Ni<sub>3</sub>Pt<sub>5</sub> (R-3m) by EAM (force field) -> volume 13.3 Å^3/atom